Computed values

Compound  System  Functional  Remark  Shortest bond length Ta-N [Å]  Longest bond length Ta-N [Å]  Bond length Ta-Cl (to the adsorbate) [Å]
bare, distorted (100) surface of cubic TaN  surface Ta atom (bonded to 5 N, and to Cl of the adsorbate; 0.6 Å below the adsorbate-free surface's top heavy atom; one of 2 alike) beside intact adsorbed SiH2Cl2, coverage 0.65 per nm²  r²SCAN+rVV10  the thin slab distorts; the surface is metastable, as it has a lower form; at best metastable, as a reacted form is lower  2.23  2.30  2.56